First-principles data

SnSi3CGe3 [Pmm2] by HLE17 -> electron effective mass 0.09 m_0